Computed values

Crystal, Space group, Theory, Remark, "Energy of mixing ΔE_mix (reference states: Cs₂ThBr₅I and Cs₂ThCl₅I, both in space group I4mm) [meV/atom]"
ThCs₂Br₂Cl₃I, Fmm2, PBEsol, doubtful: the cell and its end members may not have kept one structure, 0.970